{"compound": "isolated slab with 8 metal-atom layers built from bulk ferroelectric Pca21 Hf0.5Zr0.5O2 in the (011) orientation", "system": "polar axis c, Hf and Zr in alternate planes, with 3 × (O replaced by 2 F) on each face per 37 Å² cell", "method": "r²SCAN+rVV10", "remark": "not checked against measurements; the k-mesh can miss a band edge", "electron affinity (from the bulk band edge, polarization's negative face) [eV]": 4.86}
{"compound": "isolated Pt atom adsorbed on graphene at +3% biaxial strain", "method": "transition-state theory on r²SCAN+rVV10", "remark": "this method missed its lab check on barriers", "rate per path of hopping in the easiest direction (25 °C) [s⁻¹]": 1.6e+09, "rate per path of hopping in the easiest direction (100 °C) [s⁻¹]": 6.8e+09, "rate per path of hopping in the easiest direction (250 °C) [s⁻¹]": 3.5e+10, "rate per path of hopping in the easiest direction (400 °C) [s⁻¹]": 8.6e+10}
{"compound": "2H-WSe2", "space_group": "P6_3/mmc", "system": "vacant Se site complexed with Cl incorporated on the Se sublattice (Va_Se–Cl_Se), 2H polytype, at the measured lattice, charge -1, Cs symmetry", "method": "GGA-PBEsol", "mean distance from Cl to 3 W neighbours (for the defect's Cl) [Å]": 2.412}
{"compound": "HfC", "space_group": "Fm-3m", "system": "Ni incorporated on the C sublattice (Ni_C), rich limits set by the pure elements or spontaneous vacancies, ignoring other compounds", "method": "optB86b-vdW on r²SCAN geometries", "remark": "not checked against measurements", "solution energy (Hf-rich, Ni from bulk Ni) [eV]": 1.90, "solution energy (C-rich, Ni from bulk Ni) [eV]": 3.31}
{"compound": "amorphous In-Ga-Zn oxide (In:Ga:Zn = 1:1:4)", "system": "O atom (bonded to 1 In, 1 Ga and 1 Zn; 3.57 Å from the defect) at an O vacancy (charge +2; the missing O was bonded to 1 In and 2 Zn; nearest metals Zn at 1.9 Å, Zn at 2.2 Å, Zn at 2.6 Å, In at 3.0 Å and In at 3.4 Å)", "method": "HSE06 on r²SCAN geometries", "remark": "such values missed their lab check; a learned potential made the glass", "quadrupole coupling C_Q of ¹⁷O [MHz]": 4.34}
{"compound": "W", "space_group": "Im-3m", "system": "unsupported (110) film with a thickness of 1.12 nm, made, 5 atomic layers, with 7 N atoms/nm² adsorbed in an ordered layer on the top face, 300 K, current along [1-1-1]", "method": "PBEsol on rescaled r²SCAN geometries", "remark": "not checked against measurements", "ballistic conductance per width [G₀/nm]": 12.4, "ballistic conductance per cross-sectional area [×10¹⁵ S/m²]": 0.862, "ratio to the bulk's ballistic conductance per area": 0.904, "ratio to the bulk's conductivity (at the same constant relaxation time)": 0.618, "ratio to the clean film's ballistic conductance (along the same crystal direction)": 0.703}
{"compound": "InGaZnO4 (amorphous, quench rate = 3 K/ps)", "system": "Zn atom (bonded to 4 O; to 5 O without the defect; 2.33 Å from the defect) at an O vacancy (charge 0; the missing O was bonded to 2 In and 2 Zn; nearest metals In at 1.9 Å, In at 1.9 Å, Zn at 2.2 Å, Zn at 2.3 Å and Ga at 3.4 Å)", "method": "HSE06 on r²SCAN geometries", "remark": "such values missed their lab check; a learned potential made the glass", "quadrupole coupling C_Q of ⁶⁷Zn [MHz]": 31.3}
{"compound": "CoSi2", "space_group": "Fm-3m", "system": "cleavage through a sheet of interstitial C in the (111) plane, fluorite-type structure, 2.05 C per nm² or 1 per 4 primitive cells of the plane, neutral cell, cut between atomic planes 1.53 Å apart, with Si outermost on both sides", "method": "r²SCAN", "traction (at a rigid opening of 0.25 Å) [GPa]": 25.5, "traction (at a rigid opening of 0.45 Å) [GPa]": 29.5, "traction (at a rigid opening of 0.65 Å) [GPa]": 27.3, "traction (at a rigid opening of 0.9 Å) [GPa]": 21.3, "traction (at a rigid opening of 1.4 Å) [GPa]": 8.34, "traction (at a rigid opening of 2.2 Å) [GPa]": 2.17}
{"compound": "R3m-structured InGaZnO4 with 7.7×10²⁰ Pb atoms per cubic centimeter in place of 6.25% of its Zn atoms", "system": "crystal with Ga and Zn in separate layers, periodic array of neutral dopants, at the undoped r2SCAN lattice, site symmetry m, no spin-orbit coupling", "method": "TASK on r²SCAN geometries", "remark": "not checked against measurements; one dopant per cell can't show mixed charge states", "number of free carriers per dopant in the host's bands": 0.00}
{"compound": "3/4-ML F-covered GaN(0001) (ML = one F per top Ga)", "system": "etch step *GaF2 + HCl(g) → *GaF2-Cl + H (on 1 N), where Cl is shared with Ga and Ga (HCl splitting its H-Cl bond), 1.05 nm² cell", "method": "ωB97M-V//r²SCAN+rVV10", "remark": "not checked against measurements; other bonds change too; the polar slab has an unscreened field", "reaction energy (from the separated reactants to the product) [eV]": -0.90}
{"compound": "alpha-quartz GeO2", "space_group": "P3_121", "system": "H in an interstitial position complexed with a vacant Ge site (H_i–Va_Ge), charge 0, C1 symmetry, local vibrational mode: the highest of 4, mainly a stretch of O-H", "method": "r²SCAN", "share of the mode's kinetic energy (on the defect's H)": 0.94, "share of the mode's kinetic energy (on an O 0.97 Å from the defect's H)": 0.06, "angle of the motion from the c axis (for the defect's H) [degrees]": 87}
{"compound": "alpha-Al2O3", "system": "Ga incorporated on the Al sublattice complexed with C incorporated on the Al sublattice (Ga_Al–C_Al), charge +3, spin 1, about C1 symmetry, nucleus: Al with 6 O at 1.82 to 1.99 Å, 1.88 Å from the atom with the most spin", "method": "DD-PBE0 on HSE06 geometries", "quadrupole coupling eQVzz/h of ²⁷Al [MHz]": -2.74, "net spin on the atom (in its Voronoi cell) [electrons]": -0.009}
{"compound": "Si(100)-(2×1), with one H on each dimer atom", "system": "etch step (*Si)2(*SiH)Si• + XeF2(g) → (*Si)2(*SiH)SiF + XeF(g) (the dangling bond taking F from XeF2), 1.18 nm² cell", "method": "r²SCAN+rVV10", "remark": "other bonds change too", "zero-point correction to the reaction energy (from the separated reactants to the separated products) [eV]": 0.00}
{"compound": "α-cristobalite SiO2(101) with 4.9 single silanols per nm²", "system": "band of the antisymmetric deformation of CH3 bonded to Si (6 modes per cell) at the reacting site before the step O-SiMe3* + WF6 → O-WF5* + SiMe3F (earlier: SiMe3(NMe2) binds at O-H and loses NMe2 as HNMe2), 1.6 nm² cell", "method": "rev-vdW-DF2", "remark": "not checked against measurements", "infrared intensity (per cell, field normal to the surface) [km/mol]": 9.5}
{"compound": "non-crystalline Ga-Zn oxide of metal composition Ga:Zn = 5:1", "system": "Ga atom (bonded to 4 O; 2.38 Å from the defect) at interstitial H (charge +1; as a hydroxyl; nearest metals Ga at 2.4 Å, Ga at 2.4 Å, Ga at 2.8 Å, Ga at 3.0 Å and Ga at 3.1 Å)", "method": "r²SCAN", "remark": "not checked against measurements; a learned potential made the glass; without the cell's charged background, about 0.2 eV higher per unit of positive charge; with the core hole its sign may differ", "initial-state Ga 1s binding-energy shift (relative to its element's mean in the defect-free film) [eV]": 0.11, "initial-state Ga 1s binding-energy shift (relative to the same atom without the defect) [eV]": 0.43}
{"compound": "an O dangling bond (backed by one Al) near the interface of amorphous Al2O3 on monolayer WSe2", "system": "1.1 Å into the amorphous Al2O3 from interface 2, total charge 0, reaction: O-H → bare O + H on a nearby anion", "method": "HISS + transition-state theory with a kT/h prefactor", "remark": "one path at one site in one model; not checked against measurements", "log10 of the zero-point-corrected forward rate per second (at 125 °C)": 1.0, "log10 of the zero-point-corrected forward rate per second (at 400 °C)": 6.1}
{"compound": "Si at the Ir(111)/α-Al2O3(0001) coincidence interface with Al-terminated α-Al2O3", "system": "one solute atom per 0.77 nm², matched at 3:1 surface cells, rotated by 30°, Al2O3 strained by -1.1% and -1.1%", "method": "RPBE", "remark": "the same calculation in r2SCAN missed its lab check; an idealized interface, with no sites tried inside the Al2O3; the cell's two interfaces act on each other across the thin layer", "Rice-Wang change in the work of separation per solute atom (negative if embrittling) (solute on the Ir fracture surface) [eV]": 0.68}
{"compound": "carbon substituting for oxygen together with added hydrogen near the amorphous SiO2/amorphous InGaZnO4 interface", "system": "1.2 Å into the amorphous SiO2 from interface 1", "method": "r²SCAN", "remark": "one site in one model; one charge is only metastable; the same calculation in HSE06 missed its lab check", "transition level above valence band of amorphous InGaZnO4 (0/-1) [eV]": 1.66}
{"compound": "non-crystalline In-Ga oxide of metal composition In:Ga = 1:2", "system": "O atom (neighbours Ga at 1.83 Å (which has 4 O), In at 2.10 Å (5 O), In at 2.26 Å (5 O)), defect-free, quenched sample 4", "method": "LAK ΔSCF on r²SCAN geometries", "remark": "not checked against measurements; a learned potential made the glass", "core-level O 1s binding-energy shift (relative to its element's mean in the defect-free film) [eV]": 0.17}
{"compound": "amorphous HfO2 film on amorphous InGaZnO4", "system": "In atom (bonded to 5 O at 2.06 to 2.44 Å and 1 F at 2.11 Å; bonded to the added F; 1.6 Å into the amorphous InGaZnO4 from the interface) at an O vacancy with added F (charge +1; 0.9 Å into the amorphous InGaZnO4 from the interface) in a stack", "method": "PBEsol ΔSCF on HSE06 geometries", "remark": "atoms' shifts narrowly missed their lab check; one small model of the interface; includes a wider rearrangement of the stack", "core-level In 3d binding-energy shift (relative to the same atom without the defect) [eV]": 0.18, "initial-state part of the In 3d shift (relative to the same atom without the defect) [eV]": 0.10, "final-state (screening) part of the In 3d shift (relative to the same atom without the defect) [eV]": 0.08}
{"compound": "amorphous In-Zn oxide (In:Zn = 1:5)", "system": "O atom (bonded to 1 In and 4 Zn at 1.93 to 2.33 Å), defect-free, quenched sample 3", "method": "r²SCAN", "remark": "such values missed their lab check; a learned potential made the glass", "quadrupole coupling C_Q of ¹⁷O [MHz]": -1.56, "field-gradient asymmetry η": 0.64}
{"compound": "Al(C2H5)3 adsorbed on Al-terminated θ-CuAl2(001) precovered with 1.1 hfac per nm²", "system": "1.83 nm² cell, hfac: hexafluoroacetylacetonate", "method": "rev-vdW-DF2", "remark": "this method missed its lab check on clean surfaces; the surface itself rearranges", "adsorption energy (negative if bound) [eV]": -1.40}
{"compound": "polar orthorhombic (Pca21) Hf0.5Zr0.5O2 with Ca on 6.25% of the cation sites and compensating vacancies on 3.12% of the O sites", "system": "clamped to the polar phase's (001) plane at +2% biaxial strain, in its own lowest orientation, one quasi-random Hf15Zr15Ca2O62 cell", "method": "GGA-PBEsol", "remark": "not checked against measurements", "energy relative to the polar Pca21 film [meV per formula unit]": -16.9}
{"compound": "monoclinic ZrO2", "space_group": "P21/c", "system": "interstitial N, net spin 1 μB at charge 0 and 0 μB at charge -1, in a metastable form at charge 0", "method": "HSE06 + one-dimensional multiphonon theory", "remark": "one charge is never the lowest (negative U); the host also self-traps holes; other routes probably dominate; depends on where the coupling is taken; such values missed their lab check badly, and real capture can be far faster", "direct multiphonon capture cross-section at 300 K (hole capture at charge -1) [cm²]": 2.7e-16, "direct multiphonon capture cross-section at 150 K (hole capture at charge -1) [cm²]": 2.2e-16, "direct multiphonon capture cross-section at 450 K (hole capture at charge -1) [cm²]": 4.3e-16, "direct multiphonon capture coefficient at 300 K (hole capture at charge -1) [cm³/s]": 1.7e-09, "activation energy of the capture cross-section near 300 K (hole capture at charge -1) [eV]": 0.02}